Relaxed structures from a DFT study of a free-standing (-101) film of 8 cation layers cut from monoclinic (P21/c) HfO2; with 4 H2O taken up on each face per 35 Å² cell

They can include metastable forms, forms that only their symmetry keeps from distorting, and reference structures, such as a clean host or a free molecule. Many lattices were held, and may come from another functional. Learned potentials proposed many of the starting structures, and made any amorphous part.

A film (16 H, 16 Hf and 40 O atoms), relaxed in r2SCAN+rVV10:
72
Lattice="5.1829 0 0 0 6.6928 0 0 0 34" pbc="T T F"
O 0.746 0.152 7.022
H 3.157 3.227 7.242
H 1.507 6.292 7.236
H 0.901 1.635 7.607
H 0.03 6.479 7.601
O 0.916 2.559 8.008
H 5.145 2.894 7.974
O 3.6 3.184 8.094
H 3.952 4.944 8.379
O 4.142 5.832 8.756
H 0.64 5.124 9.146
O 1.583 4.868 9.215
H 4.54 1.42 9.357
Hf 2.275 2.871 9.73
O 1.504 0.938 10.095
O 3.96 1.392 10.133
Hf 2.845 6.117 10.334
O 3.451 4.144 10.877
O 0.858 3.083 11.178
Hf 0.284 1.133 11.793
O 1.259 5.83 11.943
O 3.931 6.342 12.136
Hf 4.941 4.347 12.304
O 4.303 2.419 12.923
O 1.731 1.315 13.177
Hf 2.369 6.068 13.764
O 1.333 4.094 13.906
O 3.849 4.589 14.15
Hf 2.821 2.614 14.31
O 3.467 0.671 14.925
O 0.869 6.262 15.118
Hf 0.23 4.33 15.739
O 1.265 2.356 15.89
O 3.938 2.842 16.135
Hf 4.972 0.865 16.281
O 4.337 5.623 16.913
O 1.745 4.524 17.088
Hf 2.38 2.589 17.719
O 1.346 0.613 17.865
O 3.856 1.098 18.11
Hf 2.821 5.818 18.261
O 3.461 3.885 18.881
O 0.876 2.783 19.075
Hf 0.23 0.841 19.69
O 1.258 5.559 19.851
O 3.925 6.054 20.094
Hf 4.961 4.08 20.236
O 4.323 2.141 20.823
O 1.711 1.037 21.078
Hf 2.35 5.801 21.697
O 1.34 3.806 21.864
O 3.85 4.318 22.057
Hf 2.876 2.322 22.208
O 3.45 0.372 22.822
O 0.859 6.004 23.123
Hf 0.255 4.032 23.666
O 1.369 2.063 23.868
O 4.096 2.517 23.905
Hf 4.867 0.584 24.27
H 1.949 2.036 24.644
O 4.175 5.28 24.786
H 3.232 5.024 24.855
O 1.551 4.317 25.244
H 1.362 5.205 25.621
O 1.011 0.27 25.905
H 2.555 0.56 26.026
O 3.51 0.896 25.993
H 3.493 1.82 26.394
H 2.621 3.668 26.399
H 0.567 0.229 26.757
H 4.098 3.855 26.765
O 3.336 3.301 26.978

A film (16 H, 16 Hf and 40 O atoms), relaxed in r2SCAN+rVV10:
72
Lattice="5.1829 0 0 0 6.6928 0 0 0 33.9" pbc="T T F"
O 0.735 0.14 7.009
H 3.15 3.223 7.23
H 1.495 6.278 7.225
H 0.893 1.624 7.587
H 0.019 6.469 7.587
O 0.911 2.55 7.984
H 5.14 2.885 7.955
O 3.594 3.177 8.083
H 3.945 4.931 8.371
O 4.133 5.82 8.748
H 0.629 5.115 9.13
O 1.571 4.859 9.195
H 4.524 1.41 9.341
Hf 2.261 2.862 9.713
O 1.489 0.929 10.075
O 3.945 1.383 10.117
Hf 2.83 6.107 10.319
O 3.43 4.134 10.867
O 0.838 3.075 11.155
Hf 0.27 1.124 11.774
O 1.243 5.822 11.923
O 3.917 6.334 12.12
Hf 4.928 4.338 12.286
O 4.297 2.409 12.913
O 1.726 1.308 13.15
Hf 2.356 6.061 13.744
O 1.321 4.088 13.883
O 3.835 4.581 14.132
Hf 2.806 2.606 14.29
O 3.442 0.662 14.917
O 0.843 6.258 15.085
Hf 0.215 4.324 15.714
O 1.247 2.352 15.861
O 3.923 2.835 16.117
Hf 4.961 0.859 16.262
O 4.339 5.613 16.905
O 1.75 4.523 17.042
Hf 2.368 2.583 17.689
O 1.335 0.615 17.832
O 3.84 1.093 18.093
Hf 2.801 5.816 18.231
O 3.417 3.875 18.88
O 0.827 2.786 19.011
Hf 0.214 0.852 19.671
O 1.243 5.567 19.799
O 3.925 6.044 20.064
Hf 4.953 4.07 20.197
O 4.351 2.141 20.861
O 1.763 1.034 20.992
Hf 2.371 5.807 21.624
O 1.361 3.846 21.759
O 3.858 4.323 22.057
Hf 2.808 2.327 22.232
O 3.469 0.373 22.825
O 0.874 5.979 23.025
O 1.216 2.077 23.631
Hf 0.242 3.975 23.551
O 3.966 2.589 23.977
Hf 4.99 0.679 24.097
H 3.383 5.204 24.794
O 4.34 5.354 24.884
H 2.323 3.523 25.058
O 1.668 4.238 25.123
H 1.571 5.809 25.618
O 1.338 0.08 25.742
H 2.178 0.569 25.766
O 4.048 1.107 26.132
H 4.298 2.049 26.438
H 4.376 4.163 26.408
H 0.557 3.584 26.521
H 4.442 0.496 26.769
O 4.842 3.453 26.891
